DFT results

With AM05, we obtain for GeTe$_3$ [P4/mmm, #123] a calculated band gap of 0.0 eV.

Calculations on ScRh$_2$Cu [P4/mmm, #123] with DFT-PBEsol yield a calculated band gap of 0.0 eV.